Computed values

r²SCAN with semicore states run on low-density non-crystalline InGaZnO4 (mass density 4.75 g/cm³), Ga atom (bonded to 4 O at 1.81 to 1.92 Å), defect-free, melt-quenched sample 4 (remark: such values missed their lab check; a learned potential made the glass) finished: quadrupole coupling C_Q of ⁷¹Ga = 34.8 MHz
DFT-LDA run on wz-GaN with Sc on 25% of all cation sites, ordered into alternate cation layers along c, fully relaxed Ga36Sc12N48 supercell (remark: not checked against measurements) finished: longitudinal sound speed along c at open circuit = 7.48 km/s
HSE06 + Boltzmann transport with a constant relaxation time run on Nb5Ga3 (I4/mcm), r2SCAN structure (remark: the same calculation in r2SCAN missed its lab check on Hall coefficients for a constant mean free path; a component's sign depends on the scattering that is assumed; may not be converged; so anisotropic that a polycrystal's value can lie far from the mean) finished: ordinary weak-field Hall coefficient at 295 K (negative if electron-like) (field along a) = 3.14 ×10⁻¹⁰ m³/C, ordinary weak-field Hall coefficient at 295 K (negative if electron-like) (field along c) = 2.92 ×10⁻¹⁰ m³/C, ordinary weak-field Hall coefficient at 295 K (negative if electron-like) (averaged over directions) = 3.07 ×10⁻¹⁰ m³/C
r²SCAN+rVV10 run on Si4O5N2 glass, reaction Si-O + H2O → Si-OH + H-O of one molecule with one Si-O bond, at one 1.67 Å bond picked for a low product, with the attacked Si bonded to 3 O and 1 N, and the leaving O to 2 Si at an angle of 91° to the bond, at the transition state (remark: a learned potential made the glass; the highest of 3 saddles) finished: Bader charge of the attacked Si = 3.21 e, Bader charge of the leaving O = -1.55 e, Bader charge of the molecule's O = -1.42 e, Bader charge of the transferred H = 0.70 e
CCSD(T)//ωB97X-D3(BJ) run on gas-phase electron-impact dissociative ionization SF4Cl + e⁻ → F⁺ + SF3Cl + 2e⁻ (remark: not checked against measurements) finished: thermochemical threshold energy at 0 K = 19.14 eV
DFT (PBEsol) run on Ti3Al (P63/mmc), randomly placed Ti atoms on Al sites, 6.2 per 100 lattice sites, or 25% of the Al sites finished: root-mean-square displacement of the atoms from their lattice sites = 0.03 Å, largest principal strain against the perfect crystal at equal volume (in any cell, uncertain by up to 2 points) = 0.3 %
DFT (PBEsol) run on RhAl (Pm-3m), C atoms randomly occupying interstitial sites, c = 2.8/100 per lattice site (remark: a cell changed shape, which a film might not allow) finished: shortest distance from C to the nearest C = 2.74 Å, shortest distance from C to the nearest Al = 1.86 Å, shortest distance from C to the nearest Rh = 2.06 Å, shortest distance from Al to the nearest Al = 2.49 Å, shortest distance from Al to the nearest Rh = 2.40 Å, shortest distance from Rh to the nearest Rh = 2.83 Å
r²SCAN+rVV10 run on α-cristobalite SiO2(101) with 4.9 single silanols per nm², loss peak (mostly the O-H stretch of OH bonded to Si) in the infrared difference spectrum (after less before, reacting groups only, field normal to the surface, 20 cm-1 line width) of the step O-H* + HfCp(NMe2)3 → O-Hf(C5H5)(NMe2)2* + HNMe2, 1.6 nm² cell (remark: such values missed their lab check in r2SCAN+rVV10; the product may have lower forms) finished: harmonic wavenumber = 3773 cm-1
r²SCAN+rVV10//rev-vdW-DF2 run on the reaction Rh(EtCp)(cod)(g) + 9/4 (CH3)3CNH2(g) → Rh(s) + 87/8 C2H4(g) + 9/4 HCN(g), cod: 1,5-cyclooctadiene (remark: this method missed its lab check, putting depositions too far uphill) finished: electronic reaction energy = 13.07 eV, reaction free energy with each gas at 1 bar (200 °C) = 3.99 eV, reaction free energy with each gas at 1 bar (300 °C) = 2.31 eV, reaction free energy with each gas at 1 bar (400 °C) = 0.65 eV
r²SCAN with HSE06 band edges run on anosovite-type Ta3N5, Ge on the Ta site, 8f Wyckoff site, 6 N neighbours, mean distance 2.09 Å (remark: this method missed its lab check) finished: transition level above valence band (+3/+2) = 0.77 eV, transition level below conduction band (+3/+2) = 1.50 eV
r2SCAN meta-GGA run on Ti (P63/mmc), coherent (10-11) twin boundary (remark: not checked against measurements) finished: fault energy = 133 mJ/m²
HSE06 hybrid DFT run on N vacancy in a TiN(001)–a-SiO2–TiN(001) sandwich containing 1.7 surplus O atoms per nm², electrode termination layer at interface 1, number of Ti neighbours = 5, sheet density 8.6×10¹³/cm² (remark: one site in one model; only its sign was checked against measurements) finished: shift of the electron barrier (positive if the effective work function rises) = -0.02 eV